At the AM05+U level, V$_{8}$O$_{19}$Br (space group Cm, no. 8) shows a largest spin moment on one atom of 0.890 μB.